DFT results

formula; symmetry; functional; remark; result; measured
Pb4(CO3)Cl6·H2O; P21/m; r2SCAN+rVV10; -; "maximum phonon wavenumber 3589 cm-1; highest LO phonon frequency at Γ 3589 cm-1"; -
Ca2ZnN2; I4/mmm; DFT-r2SCAN; -; "maximum phonon wavenumber 793 cm-1; highest LO phonon frequency at Γ 793 cm-1; first moment of the normalized phonon density of states 293 cm-1; Debye temperature from the mean phonon frequency 563 K; largest gap in the phonon spectrum 178 cm-1; E_ZPE 54.6 meV/atom"; -
Ba2MgReO6 (barium magnesium rhenium oxide); Fm-3m; DFT-r2SCAN; "has imaginary modes; may be too low, without LO-TO splitting"; maximum phonon wavenumber 789 cm-1; -
AlTe (aluminium monotelluride); C2/m; r2SCAN+rVV10; -; "maximum phonon wavenumber 441 cm-1; first moment of the normalized phonon density of states 184 cm-1; Debye temperature from the mean phonon frequency 353 K; largest gap in the phonon spectrum 80 cm-1; E_ZPE 34.2 meV/atom; heat capacity per unit mass at constant volume and 298 K 0.296 J g⁻¹ K⁻¹"; -
SrAl2Si2; P-3m1; DFT-r2SCAN; may be too low, without LO-TO splitting; maximum phonon wavenumber 388 cm-1; -
BaAuO2; C2/m; DFT-r2SCAN; -; "maximum phonon wavenumber 632 cm-1; highest LO phonon frequency at Γ 632 cm-1; first moment of the normalized phonon density of states 242 cm-1; Debye temperature from the mean phonon frequency 465 K; largest gap in the phonon spectrum 29 cm-1; E_ZPE 45.0 meV/atom"; -
SmRuAsO; P4/nmm; DFT-r2SCAN; -; "maximum phonon wavenumber 544 cm-1; first moment of the normalized phonon density of states 230 cm-1; Debye temperature from the mean phonon frequency 441 K; largest gap in the phonon spectrum 37 cm-1; E_ZPE 42.8 meV/atom; heat capacity per unit mass at constant volume and 298 K 0.258 J g⁻¹ K⁻¹"; -
BaAg2SiTe2Se2; C2; r2SCAN+rVV10; -; "maximum phonon wavenumber 421 cm-1; highest LO phonon frequency at Γ 421 cm-1; first moment of the normalized phonon density of states 127 cm-1; Debye temperature from the mean phonon frequency 244 K; largest gap in the phonon spectrum 157 cm-1; E_ZPE 23.7 meV/atom"; -
BaCu(CO3)F2; Pbcm; DFT-r2SCAN; -; "maximum phonon wavenumber 1571 cm-1; highest LO phonon frequency at Γ 1571 cm-1; first moment of the normalized phonon density of states 423 cm-1; Debye temperature from the mean phonon frequency 812 K; largest gap in the phonon spectrum 295 cm-1; E_ZPE 78.8 meV/atom"; -
C8H8Cl2CoN2S2; C2/c; r2SCAN+rVV10; -; "maximum phonon wavenumber 3490 cm-1; first moment of the normalized phonon density of states 990 cm-1; Debye temperature from the mean phonon frequency 1899 K; largest gap in the phonon spectrum 1503 cm-1; E_ZPE 184.1 meV/atom; heat capacity per unit mass at constant volume and 298 K 0.811 J g⁻¹ K⁻¹"; -
CdSeO4 (cadmium selenate); Pmn21; DFT-r2SCAN; -; "maximum phonon wavenumber 951 cm-1; highest LO phonon frequency at Γ 950 cm-1; first moment of the normalized phonon density of states 370 cm-1; Debye temperature from the mean phonon frequency 710 K; largest gap in the phonon spectrum 293 cm-1; E_ZPE 68.8 meV/atom"; -
RbBi3S5; Pnma; r2SCAN+rVV10; -; "maximum phonon wavenumber 316 cm-1; first moment of the normalized phonon density of states 140 cm-1; Debye temperature from the mean phonon frequency 268 K; largest gap in the phonon spectrum 0 cm-1; E_ZPE 26.0 meV/atom; heat capacity per unit mass at constant volume and 298 K 0.245 J g⁻¹ K⁻¹"; -
B1 lead(II) telluride; -; r2SCAN+rVV10; -; "maximum phonon wavenumber 124 cm-1; highest LO phonon frequency at Γ 118 cm-1; first moment of the normalized phonon density of states 69 cm-1; Debye temperature from the mean phonon frequency 132 K; largest gap in the phonon spectrum 0 cm-1; E_ZPE 12.8 meV/atom"; zone-centre LO phonon 110 cm⁻¹, Debye temperature 130 K (calorimetric, average over 20-260 K)
CaMnSiO4; Pnma; r2SCAN+U; -; "maximum phonon wavenumber 1017 cm-1; highest LO phonon frequency at Γ 1017 cm-1; first moment of the normalized phonon density of states 407 cm-1; Debye temperature from the mean phonon frequency 781 K; largest gap in the phonon spectrum 230 cm-1; E_ZPE 75.7 meV/atom"; -
Ba2(CN2)Cl2; C2/m; r2SCAN+rVV10; -; "maximum phonon wavenumber 2086 cm-1; highest LO phonon frequency at Γ 2086 cm-1; first moment of the normalized phonon density of states 340 cm-1; Debye temperature from the mean phonon frequency 652 K; largest gap in the phonon spectrum 718 cm-1; E_ZPE 63.2 meV/atom"; -
YAgHfS4; Imma; DFT-r2SCAN; -; "maximum phonon wavenumber 349 cm-1; first moment of the normalized phonon density of states 188 cm-1; Debye temperature from the mean phonon frequency 361 K; largest gap in the phonon spectrum 0 cm-1; E_ZPE 35.0 meV/atom; heat capacity per unit mass at constant volume and 298 K 0.319 J g⁻¹ K⁻¹"; -
Cs2S3 (dicesium trisulfide); Cmc21; r2SCAN+rVV10; -; "maximum phonon wavenumber 466 cm-1; highest LO phonon frequency at Γ 466 cm-1; first moment of the normalized phonon density of states 146 cm-1; Debye temperature from the mean phonon frequency 280 K; largest gap in the phonon spectrum 205 cm-1; E_ZPE 27.2 meV/atom"; -
LiLa2MoO6; P21/c; r2SCAN+U; -; "maximum phonon wavenumber 715 cm-1; first moment of the normalized phonon density of states 313 cm-1; Debye temperature from the mean phonon frequency 600 K; largest gap in the phonon spectrum 29 cm-1; E_ZPE 58.1 meV/atom; heat capacity per unit mass at constant volume and 298 K 0.422 J g⁻¹ K⁻¹"; -
Li2VF6; P42/mnm; r2SCAN+U; -; "maximum phonon wavenumber 709 cm-1; highest LO phonon frequency at Γ 709 cm-1; first moment of the normalized phonon density of states 320 cm-1; Debye temperature from the mean phonon frequency 614 K; largest gap in the phonon spectrum 38 cm-1; E_ZPE 59.6 meV/atom"; -
SrB12H12; P31c; DFT-r2SCAN; -; "maximum phonon wavenumber 2611 cm-1; first moment of the normalized phonon density of states 1019 cm-1; Debye temperature from the mean phonon frequency 1954 K; largest gap in the phonon spectrum 1430 cm-1; E_ZPE 189.5 meV/atom; heat capacity per unit mass at constant volume and 298 K 0.955 J g⁻¹ K⁻¹"; -
RbY2CuS4; Cmcm; DFT-r2SCAN; -; "maximum phonon wavenumber 338 cm-1; highest LO phonon frequency at Γ 338 cm-1; first moment of the normalized phonon density of states 178 cm-1; Debye temperature from the mean phonon frequency 341 K; largest gap in the phonon spectrum 0 cm-1; E_ZPE 33.1 meV/atom"; -
monoclinic silicon monoarsenide; -; r2SCAN+rVV10; -; "maximum phonon wavenumber 520 cm-1; first moment of the normalized phonon density of states 255 cm-1; Debye temperature from the mean phonon frequency 490 K; largest gap in the phonon spectrum 51 cm-1; E_ZPE 47.5 meV/atom; heat capacity per unit mass at constant volume and 298 K 0.417 J g⁻¹ K⁻¹"; -
matlockite (lead fluorochloride); P4/nmm; DFT-r2SCAN; -; "maximum phonon wavenumber 353 cm-1; highest LO phonon frequency at Γ 352 cm-1; first moment of the normalized phonon density of states 138 cm-1; Debye temperature from the mean phonon frequency 265 K; largest gap in the phonon spectrum 0 cm-1; E_ZPE 25.7 meV/atom"; -
La3PtO7; Cmcm; DFT-r2SCAN; may be too low, without LO-TO splitting; maximum phonon wavenumber 608 cm-1; -
RbMgScBr6; P-31c; r2SCAN+rVV10; -; "maximum phonon wavenumber 321 cm-1; highest LO phonon frequency at Γ 321 cm-1; first moment of the normalized phonon density of states 122 cm-1; Debye temperature from the mean phonon frequency 233 K; largest gap in the phonon spectrum 22 cm-1; E_ZPE 22.6 meV/atom"; -
Mn2C; Pnnm; DFT-r2SCAN; -; "maximum phonon wavenumber 676 cm-1; first moment of the normalized phonon density of states 341 cm-1; Debye temperature from the mean phonon frequency 653 K; largest gap in the phonon spectrum 94 cm-1; E_ZPE 63.3 meV/atom; heat capacity per unit mass at constant volume and 298 K 0.480 J g⁻¹ K⁻¹"; -
BeIn2S4; I-42m; DFT-r2SCAN; -; "maximum phonon wavenumber 560 cm-1; highest LO phonon frequency at Γ 560 cm-1; first moment of the normalized phonon density of states 249 cm-1; Debye temperature from the mean phonon frequency 478 K; largest gap in the phonon spectrum 92 cm-1; E_ZPE 46.4 meV/atom"; -
TaSn2; Fddd; DFT-r2SCAN; -; "maximum phonon wavenumber 208 cm-1; first moment of the normalized phonon density of states 118 cm-1; Debye temperature from the mean phonon frequency 226 K; largest gap in the phonon spectrum 0 cm-1; E_ZPE 21.9 meV/atom; heat capacity per unit mass at constant volume and 298 K 0.173 J g⁻¹ K⁻¹"; -
MgRuIrO6; P-31c; DFT-r2SCAN; may be too low, without LO-TO splitting; maximum phonon wavenumber 690 cm-1; -
La(SO4)Cl; P21/c; DFT-r2SCAN; -; "maximum phonon wavenumber 1275 cm-1; highest LO phonon frequency at Γ 1272 cm-1; first moment of the normalized phonon density of states 425 cm-1; Debye temperature from the mean phonon frequency 815 K; largest gap in the phonon spectrum 327 cm-1; E_ZPE 79.0 meV/atom"; -
RbH2PO2 (rubidium phosphinate); Pnma; DFT-r2SCAN; -; "maximum phonon wavenumber 2351 cm-1; highest LO phonon frequency at Γ 2351 cm-1; first moment of the normalized phonon density of states 680 cm-1; Debye temperature from the mean phonon frequency 1304 K; largest gap in the phonon spectrum 1053 cm-1; E_ZPE 126.5 meV/atom"; -
MgSiAsP; I212121; DFT-r2SCAN; -; "maximum phonon wavenumber 492 cm-1; highest LO phonon frequency at Γ 492 cm-1; first moment of the normalized phonon density of states 262 cm-1; Debye temperature from the mean phonon frequency 502 K; largest gap in the phonon spectrum 12 cm-1; E_ZPE 48.6 meV/atom"; -